Cd4S3Se [#160], electrons | HSE06 + spin-orbit coupling | S (600 K, doping 1e+18 cm⁻³) -349 μV/K | S (600 K, doping 1e+19 cm⁻³) -166 μV/K | S (600 K, doping 1e+20 cm⁻³) -51 μV/K
AgBO4Si [#82] | r2SCAN meta-GGA | Ag-projected ⟨ω_ph⟩ 98 cm^-1 | Si-projected ⟨ω_ph⟩ 590 cm^-1 | B-projected ⟨ω_ph⟩ 801 cm^-1 | O-projected ⟨ω_ph⟩ 541 cm^-1
Ruddlesden–Popper LaLiO4Ti | r2SCAN meta-GGA | F_vib including zero-point energy at 50 K 65 meV per atom | F_vib including zero-point energy at 100 K 64 meV per atom | F_vib including zero-point energy at 200 K 55 meV per atom | F_vib including zero-point energy at 298 K 39 meV per atom | F_vib including zero-point energy at 600 K -46 meV per atom | F_vib including zero-point energy at 1000 K -216 meV per atom
Br5Nd3S2 [#62] | r²SCAN+rVV10 and r²SCAN | wavenumber ν̃ of the most intense IR line 238 cm^-1 | intensity of the strongest IR band 645 km/mol | infrared intensity sum 2594 km/mol | highest polar LO phonon frequency 325 cm^-1
Ag2GeP2 [#122] | HSE06 + spin-orbit coupling | intrinsic σ/τ at 300 K 0.028 ×10¹⁸ per Ω m s | intrinsic σ/τ at 600 K 0.39 ×10¹⁸ per Ω m s | intrinsic σ/τ at 900 K 1.2 ×10¹⁸ per Ω m s
Sr3Al2As4 [C2/c] | r²SCAN+rVV10 and r²SCAN | average longitudinal optical (LO) phonon energy 24 meV
AsBiCa2O6 [#36], holes | r²SCAN + spin-orbit coupling (remark: The holes are so heavy that they may hop rather than move in bands, which the calculation assumes) | S (900 K, doping 1e+18 cm⁻³) 799 μV/K | S (900 K, doping 1e+19 cm⁻³) 601 μV/K | S (900 K, doping 1e+20 cm⁻³) 402 μV/K | S (900 K, doping 1e+21 cm⁻³) 197 μV/K
CoPdF6 [R-3] | r²SCAN+U | Co-projected ⟨ω_ph⟩ 222 cm^-1 | Pd-projected ⟨ω_ph⟩ 274 cm^-1 | F-projected ⟨ω_ph⟩ 323 cm^-1